Compound & Space group & Method & Formation energy [eV per atom] & measured \\
\hline
Ho2V2C3 & C2/m & r²SCAN & -0.58 & - \\
La2Sc2O & P4/mmm & r2SCAN+rVV10 & -1.31 & - \\
Cu2HgSiTe3S & Cm & r2SCAN+rVV10 & -0.20 & - \\
CsCl-type GdZn & - & r²SCAN & -0.35 & - \\
CaCrF6 & R-3 & r2SCAN+U & -3.27 & - \\
TbCd3 & P63/mmc & r²SCAN & -0.34 & - \\
cubic magnesium metasilicate perovskite & - & r²SCAN & -2.60 & MgSiO3 (enstatite, Pbca): formation enthalpy -1546.8 kJ/mol (298 K) \\
ordered Ba0.5Sr0.5O & R-3m & r²SCAN & -2.85 & - \\
Er3AsS2 & Immm & r²SCAN & -2.12 & - \\
MnAs2Se4 & C2/m & r2SCAN+rVV10 & -0.34 & - \\
Tl3VSe4 & I-43m & r2SCAN+rVV10 & -0.63 & - \\
distorted infinite-layer CaFeO2 & - & r²SCAN & -2.28 & - \\
LiCoN & Pnma & r²SCAN & -0.26 & - \\
TaNi4Al3 & R-3m & r²SCAN & -0.54 & - \\
CuCoS4 & P21/c & r²SCAN & -0.31 & - \\
Fe3Ir & Fm-3m & r²SCAN & -0.16 & - \\